First-principles data

| Formula | System | Theory | Remark | Result |
|---|---|---|---|---|
| magnesium and hafnium co-doped zinc blende Al₀.₇₅Sc₀.₂₅N, 8.33 at.% Mg and 8.33 at.% Hf on the cation sublattice | zero stress, one Al₂₈Sc₁₂Hf₄Mg₄N₄₈ special quasirandom structure (SQS) | DFT-LDA | not checked against measurements | a-axis lattice constant 4.529 angstrom |
| N_O near the a-Al₂O₃/a-InGa₃Zn₂O₈ interface | 5.2 Å into the amorphous Al2O3 from interface 1, at a site bonded to 4 Al, Fermi level at the VBM of amorphous InGa3Zn2O8, against N2 molecules and O2 molecules | r²SCAN | one site in one model; not converged with the cell's size; not checked against measurements | defect formation energy in charge state +1 4.47 eV |
| amorphous ternary oxide containing indium and gallium in a mole ratio of 1 to 2 | O atom (bonded to 3 In; 3.39 Å from the defect) at an O vacancy holding one H (charge +1; as H on metal; the missing O was bonded to 2 Ga; nearest metals Ga at 1.8 Å, Ga at 2.0 Å, Ga at 2.7 Å, In at 3.3 Å and In at 3.6 Å) | r²SCAN | such values missed their lab check; a learned potential made the glass | C_Q(¹⁷O) 4.48 MHz; EFG asymmetry parameter η 0.21 |
| reaction IrF6* → IrF5* + F* on Si-terminated IrSi(011) (axes b < a < c) precovered with 7.6 CH3 per nm² | lateral cell area: 1.57 nm² | harmonic transition-state theory on optB88-vdW//rev-vdW-DF2 | the same calculation in rev-vdW-DF2 missed its lab check on clean surfaces' barriers; the layer rearranges into a higher form than its reference, and a lower one may exist; may be too fast, as any rise to the separated fragments isn't counted | log10 k_fwd (s⁻¹) at 200 °C 9.9; log10 k_fwd (s⁻¹) at 300 °C 10.3; log10 k_fwd (s⁻¹) at 400 °C 10.6 |